crystal, symmetry, case, functional, remark, result
HfZrO4 (HZO), Pc, "F–Sr complex (FO–SrHf), polar orthorhombic phase, Hf and Zr in alternate (001) planes, charge 0, spin 1/2, on the O site with 2 Hf and 1 Zr at a mean 2.11 Å, about C1 symmetry, nucleus: Zr with 7 O at 2.06 to 2.21 Å, 3.18 Å from the atom with the most spin", HSE06 hybrid DFT, this charge is never the stable one; the defect's images may have set the spin's place, ⁹¹Zr quadrupole coupling constant CQ 19.7 MHz; asymmetry of the EFG tensor 0.23; integrated spin magnetization in the atom's Voronoi volume -0.007 electrons; s contribution to the site's PAW-sphere spin magnetisation -0.001 electrons; d-projected spin magnetization within the atom's PAW sphere -0.005 electrons
ferroelectric orthorhombic hafnium oxide, -, "Zr–vacancy complex (ZrHf–VO), charge -1, spin 1/2, on the O site with 4 Hf at a mean 2.18 Å, about C1 symmetry, nucleus: Zr with 6 O at 2.10 to 2.42 Å, part of the defect and with the most spin", r²SCAN on HSE06 geometries, "not checked against measurements; the electron may be partly the host's own; the sign means little, as η is near 1", ⁹¹Zr quadrupole coupling constant CQ 16.7 MHz
m-zirconia, -, "Al–Sc complex (AlZr–ScZr), charge -1, spin 1/2, about C1 symmetry, nucleus: Zr with 7 O at 2.06 to 2.31 Å, 4.01 Å from the atom with the most spin", r²SCAN on HSE06 geometries, this charge is never the stable one, ⁹¹Zr quadrupole coupling constant CQ -36.3 MHz; integrated spin magnetization in the atom's Voronoi volume 0.000 electrons
ZrSiO4 (zirconium silicate), I41/amd, "Al–vacancy complex (AlSi–VO), charge 0, spin 1/2, about Cs symmetry, nucleus: Zr with 7 O at 2.09 to 2.23 Å, 3.07 Å from the atom with the most spin", DD-PBE0 on HSE06 geometries, -, ⁹¹Zr quadrupole coupling constant CQ -37.3 MHz; integrated spin magnetization in the atom's Voronoi volume 0.110 electrons
A-lanthanum oxide, -, "Hf–Zr complex (HfLa–ZrLa), charge +1, spin 1/2, about Cs symmetry, nucleus: Zr with 5 O at 2.05 to 2.16 Å, part of the defect and with the most spin", r²SCAN on HSE06 geometries, "this charge is never the stable one; the sign means little, as η is near 1", ⁹¹Zr quadrupole coupling constant CQ 47.3 MHz